{"compound": "stannite-type AZTS", "system": "hole-type charge carriers", "method": "HSE06 + SOC", "Seebeck coefficient (1e+18 cm⁻³ doping, 900 K) [uV/K]": 729, "Seebeck coefficient (1e+19 cm⁻³ doping, 900 K) [uV/K]": 532, "Seebeck coefficient (1e+20 cm⁻³ doping, 900 K) [uV/K]": 337, "Seebeck coefficient (1e+21 cm⁻³ doping, 900 K) [uV/K]": 164}
{"compound": "In2TeSe4", "space_group": "I4/m", "system": "hole-type charge carriers", "method": "r2SCAN + SOC", "Seebeck coefficient (1e+18 cm⁻³ doping, 900 K) [uV/K]": 820, "Seebeck coefficient (1e+19 cm⁻³ doping, 900 K) [uV/K]": 624, "Seebeck coefficient (1e+20 cm⁻³ doping, 900 K) [uV/K]": 425, "Seebeck coefficient (1e+21 cm⁻³ doping, 900 K) [uV/K]": 225}
{"compound": "barium bismuth selenide (BaBi2Se4)", "space_group": "Cmcm", "system": "hole-type charge carriers", "method": "r2SCAN + SOC", "remark": "The undoped crystal's own electrons and holes change the coefficient by 10 μV/K or more up to 10¹⁸ per cm³ at 300 K, up to 10¹⁹ at 600 K and up to 10²⁰ at 900 K, and the second set's often at heavier doping and lower temperature too. Those values, of which some even have their sign reversed, hang on the gap, and on giving electrons and holes the same relaxation time. r2SCAN usually makes a gap too narrow. HSE06 gives these bands a gap of 0.38 eV", "Seebeck coefficient (1e+18 cm⁻³ doping, 900 K) [uV/K]": -116, "Seebeck coefficient (1e+19 cm⁻³ doping, 900 K) [uV/K]": -59, "Seebeck coefficient (1e+20 cm⁻³ doping, 900 K) [uV/K]": 270, "Seebeck coefficient (1e+21 cm⁻³ doping, 900 K) [uV/K]": 154}
{"compound": "Pb2OF2", "space_group": "P42/nmc", "system": "hole-type charge carriers", "method": "HSE06 + SOC", "Seebeck coefficient (1e+18 cm⁻³ doping, 900 K) [uV/K]": 828, "Seebeck coefficient (1e+19 cm⁻³ doping, 900 K) [uV/K]": 630, "Seebeck coefficient (1e+20 cm⁻³ doping, 900 K) [uV/K]": 432, "Seebeck coefficient (1e+21 cm⁻³ doping, 900 K) [uV/K]": 234}
{"compound": "MgMo2O7", "space_group": "P21/c", "system": "electrons", "method": "r2SCAN + SOC", "Seebeck coefficient (1e+18 cm⁻³ doping, 900 K) [uV/K]": -799, "Seebeck coefficient (1e+19 cm⁻³ doping, 900 K) [uV/K]": -600, "Seebeck coefficient (1e+20 cm⁻³ doping, 900 K) [uV/K]": -402, "Seebeck coefficient (1e+21 cm⁻³ doping, 900 K) [uV/K]": -203}
{"compound": "magnesium hafnium oxide (Mg2HfO4)", "space_group": "Fd-3m", "system": "electrons in the conduction band", "method": "HSE06 + SOC", "Seebeck coefficient (1e+18 cm⁻³ doping, 900 K) [uV/K]": -516, "Seebeck coefficient (1e+19 cm⁻³ doping, 900 K) [uV/K]": -320, "Seebeck coefficient (1e+20 cm⁻³ doping, 900 K) [uV/K]": -141}
{"compound": "barium calcium vanadium oxide (BaCa6V4O17)", "space_group": "R-3m", "system": "electrons in the conduction band", "method": "HSE06 + SOC", "remark": "The electrons are so heavy that they may hop rather than move in bands, which the calculation assumes", "Seebeck coefficient (1e+18 cm⁻³ doping, 900 K) [uV/K]": -861, "Seebeck coefficient (1e+19 cm⁻³ doping, 900 K) [uV/K]": -663, "Seebeck coefficient (1e+20 cm⁻³ doping, 900 K) [uV/K]": -464, "Seebeck coefficient (1e+21 cm⁻³ doping, 900 K) [uV/K]": -264}
{"compound": "hexagonal diyttrium dioxide sulfide", "space_group": "P-3m1", "system": "hole-type charge carriers", "method": "r2SCAN + SOC", "Seebeck coefficient (1e+18 cm⁻³ doping, 900 K) [uV/K]": 739, "Seebeck coefficient (1e+19 cm⁻³ doping, 900 K) [uV/K]": 541, "Seebeck coefficient (1e+20 cm⁻³ doping, 900 K) [uV/K]": 344, "Seebeck coefficient (1e+21 cm⁻³ doping, 900 K) [uV/K]": 153}
{"compound": "MgGa2TeO6", "space_group": "C2/c", "system": "holes", "method": "r2SCAN + SOC", "Seebeck coefficient (1e+18 cm⁻³ doping, 900 K) [uV/K]": 832, "Seebeck coefficient (1e+19 cm⁻³ doping, 900 K) [uV/K]": 633, "Seebeck coefficient (1e+20 cm⁻³ doping, 900 K) [uV/K]": 435, "Seebeck coefficient (1e+21 cm⁻³ doping, 900 K) [uV/K]": 234}
{"compound": "AsTeSe2", "space_group": "P1", "system": "hole-type charge carriers", "method": "r2SCAN + SOC", "remark": "The undoped crystal's own electrons and holes change the coefficient by 10 μV/K or more up to 10¹⁸ per cm³ at 900 K, and the second set's often at heavier doping and lower temperature too. Those values hang on the gap, and on giving electrons and holes the same relaxation time. r2SCAN usually makes a gap too narrow. HSE06 gives these bands a gap of 1.35 eV", "Seebeck coefficient (1e+18 cm⁻³ doping, 900 K) [uV/K]": 375, "Seebeck coefficient (1e+19 cm⁻³ doping, 900 K) [uV/K]": 468, "Seebeck coefficient (1e+20 cm⁻³ doping, 900 K) [uV/K]": 278, "Seebeck coefficient (1e+21 cm⁻³ doping, 900 K) [uV/K]": 104}
{"compound": "calcium yttrium silver selenide (CaYAgSe3)", "space_group": "P21/m", "system": "hole-type charge carriers", "method": "r2SCAN + SOC", "remark": "The undoped crystal's own electrons and holes change the coefficient by 10 μV/K or more up to 10¹⁸ per cm³ at 900 K, and the second set's often at heavier doping and lower temperature too. Those values hang on the gap, and on giving electrons and holes the same relaxation time. r2SCAN usually makes a gap too narrow. HSE06 gives these bands a gap of 1.52 eV", "Seebeck coefficient (1e+18 cm⁻³ doping, 900 K) [uV/K]": 608, "Seebeck coefficient (1e+19 cm⁻³ doping, 900 K) [uV/K]": 453, "Seebeck coefficient (1e+20 cm⁻³ doping, 900 K) [uV/K]": 256, "Seebeck coefficient (1e+21 cm⁻³ doping, 900 K) [uV/K]": 80}
{"compound": "InB3O6", "space_group": "C2", "system": "hole-type charge carriers", "method": "HSE06 + SOC", "Seebeck coefficient (1e+18 cm⁻³ doping, 900 K) [uV/K]": 795, "Seebeck coefficient (1e+19 cm⁻³ doping, 900 K) [uV/K]": 597, "Seebeck coefficient (1e+20 cm⁻³ doping, 900 K) [uV/K]": 399, "Seebeck coefficient (1e+21 cm⁻³ doping, 900 K) [uV/K]": 210}
{"compound": "Sc2S3 (discandium trisulfide)", "space_group": "C2/c", "system": "electrons in the conduction band", "method": "r2SCAN + SOC", "Seebeck coefficient (1e+18 cm⁻³ doping, 900 K) [uV/K]": -668, "Seebeck coefficient (1e+19 cm⁻³ doping, 900 K) [uV/K]": -471, "Seebeck coefficient (1e+20 cm⁻³ doping, 900 K) [uV/K]": -281, "Seebeck coefficient (1e+21 cm⁻³ doping, 900 K) [uV/K]": -115}
{"compound": "CsAlBr4 (cesium aluminum bromide)", "space_group": "Pnma", "system": "electrons in the conduction band", "method": "r2SCAN + SOC", "Seebeck coefficient (1e+18 cm⁻³ doping, 900 K) [uV/K]": -524, "Seebeck coefficient (1e+19 cm⁻³ doping, 900 K) [uV/K]": -329, "Seebeck coefficient (1e+20 cm⁻³ doping, 900 K) [uV/K]": -153}
{"compound": "TlBSe3", "space_group": "Cc", "system": "electrons in the conduction band", "method": "r2SCAN + SOC", "remark": "The undoped crystal's own electrons and holes change the coefficient by 10 μV/K or more up to 10¹⁸ per cm³ at 900 K, and the second set's often at heavier doping and lower temperature too. Those values hang on the gap, and on giving electrons and holes the same relaxation time. r2SCAN usually makes a gap too narrow. HSE06 gives these bands a gap of 1.56 eV", "Seebeck coefficient (1e+18 cm⁻³ doping, 900 K) [uV/K]": -594, "Seebeck coefficient (1e+19 cm⁻³ doping, 900 K) [uV/K]": -413, "Seebeck coefficient (1e+20 cm⁻³ doping, 900 K) [uV/K]": -227, "Seebeck coefficient (1e+21 cm⁻³ doping, 900 K) [uV/K]": -84}
{"compound": "Sr4P2Te", "space_group": "Fd-3m", "system": "holes", "method": "HSE06 + SOC", "Seebeck coefficient (1e+18 cm⁻³ doping, 900 K) [uV/K]": 797, "Seebeck coefficient (1e+19 cm⁻³ doping, 900 K) [uV/K]": 599, "Seebeck coefficient (1e+20 cm⁻³ doping, 900 K) [uV/K]": 400, "Seebeck coefficient (1e+21 cm⁻³ doping, 900 K) [uV/K]": 203}